1. β-PbF$_{2}$(111) surface, reaction Pb* + 2 F* + 2 SiCl4(g) → Pb vacancy + PbCl2(g) + 2 SiFCl3(g) at a top Pb atom (originally bonded to 7 F), simulation cell with a 1.35 nm² cross-section parallel to the surface: RPBE//r²SCAN+rVV10 (remark: r2SCAN+rVV10 missed its lab check on which materials etch; may include a rearrangement of the surface; the vacancy's form may be peculiar to r2SCAN+rVV10) ΔE$_{overall}$ per atom removed 1.26 eV